Simulation summary

At the PBEsol + Landauer transport level, Al at the Σ3 (110) twist grain boundary in bcc Mo (substituting for Mo, 2.37 solute atoms per nm²) (remark: the same calculation in r2SCAN missed its lab check on pure metals' clean boundaries; the solute hardly binds there; the solute's site lies off the boundary plane; may not be converged) shows an additional specific resistance due to the solute of 0.164 fΩ m², an area-specific resistance of 0.905 fΩ m², a mean electron reflection probability of 52.0 % and a Landauer G/A of 0.5748 ×10¹⁵ S/m².